Mn$_2$CoZn(110) (space group F-43m, #216) (8.0 Å film) was studied in DFT (PBEsol) (remark: doubtful: the cells may be in different spin or electronic states, so their differences needn't come from the stated change), where its net magnetic moment equals 0.90 μB per atom.

Within hybrid DFT (HSE06), a neutral molybdenum vacancy defect (Vac$_{Mo}$) in Mo$_2$C (space group Pnnm, #58) (24-atom cell) (remark: doubtful: the average over energy may be far from the value at the Fermi level itself, and can even change the other way) is found to have a density of states within about 0.4 eV of the Fermi level of 0.449 states/eV per atom.

Co$_4$Zn (space group I4/m, #87) was studied in r²SCAN-L, where its density of states within about 0.2 eV of the Fermi level equals 0.975 states/eV per atom, its spin polarisation near the Fermi level equals -67.86 % and its largest spin moment on one atom equals 1.654 μB.

A neutral nitrogen interstitial (N$_{i}$) in ZrNb$_2$MoN$_4$ (space group P3m1, #156) (32-atom cell, from the pure elements) was studied in MS1 (remark: doubtful: it includes the strain energy of another functional's geometry), where its formation energy equals 3.53 eV.

Within DFT (r2SCAN), Y$_3$Cu$_4$Si$_2$(001) (space group C2/m, #12) (15.3 Å film) is found to have a mean distance to the nearest neighbour of 2.549 Å, a distance between the film's outermost nuclei of 12.83 Å and a shortest distance between two atoms of 2.314 Å.

Within MS0, Sc$_4$CSn$_2$(001) (space group I4/mmm, #139) (14.8 Å film) is found to have an ionization potential of 3.65 eV.

Within HSE03, Cu$_3$Si(111) (space group Pm-3m, #221) (10.4 Å film) is found to have a density of states within about 0.2 eV of the Fermi level of 0.279 states/eV per atom.

Co$_2$Cu$_2$Al(001) (space group I4/mmm, #139) (14.2 Å film) was studied in DFT (PBEsol), where its work function equals 4.61 eV.